Ag$_2$MnSe$_3$S in P2$_1$/m / r²SCAN+rVV10 / density: 6.26 g/cm³ / energy above competing phases: 133 meV/atom / cohesive energy: 3.25 eV/atom / states at Fermi level: 0.24 per eV per atom